Computed values

r²SCAN run on ordered V2Se0.75S0.25 in I4mm (remark: doubtful: it includes the strain energy of another functional's geometry) finished: energy of mixing from V2S and V2Se in the P4/nmm structure = -0.882 meV/atom